Simulation summary

Crystal; Case; Functional; Remark; Result
reduced-density amorphous InGaZnO4 (ρ = 5.24 g cm⁻³); "Ga atom (bonded to 4 O; 2.54 Å from the defect) at interstitial H (charge -1; as a hydroxyl; nearest metals Ga at 2.5 Å, In at 2.8 Å, Zn at 3.1 Å, Ga at 3.2 Å and Zn at 5.4 Å)"; LAK on r2SCAN geometries; "such values missed their lab check; a learned potential made the glass; it may ionize in a larger cell; metals trap two of the electrons, and in HSE06 such forms are almost never as stable as charge +1; includes a lasting rearrangement of the glass"; ⁷¹Ga QCC (C_Q) 17.4 MHz
Ga2O3 with an amorphous structure; "Ga atom (bonded to 4 O; to 5 O without the defect; 2.61 Å from the defect) at an O vacancy (charge +2; the missing O was bonded to 3 Ga; nearest metals Ga at 2.6 Å, Ga at 2.8 Å, Ga at 2.8 Å, Ga at 3.0 Å and Ga at 3.2 Å)"; r²SCAN; "such values missed their lab check; a learned potential made the glass"; "⁷¹Ga QCC (C_Q) 12.1 MHz; quadrupole asymmetry parameter η 0.31"